Compound & Space group & System & Functional & Remark & Harmonic average of the effective mass of holes over crystal directions [m0] \\
\hline
orthorhombic PbAg2GeO4 & No. 23 & at 16 GPa & SCAN & - & 0.781 \\
tetragonal Sr2TeSe2 & No. 139 & at 2 GPa & vdW-DF-cx & - & 0.489 \\
SrSiO3 & Pm-3m & -0.5% biaxial strain in the (001) plane & r2SCAN & doubtful & 0.891 \\
triclinic C6H5FN2 & No. 2 & - & LDA & doubtful & 3.985 \\